Compound  Case  Method  Minimum F-Mo distance between adsorbate F and surface Mo [Å]
CH3F/Mo(110), clean surface  associative (non-dissociative) adsorption at 0.89 nm⁻²  rev-vdW-DF2  2.42